Simulation summary

At the MACE-MPA-0 (machine-learned potential) level, cubic HfO2 (space group Fm-3m) shows an energy relative to the P21/c phase of 72.88 meV atom⁻¹.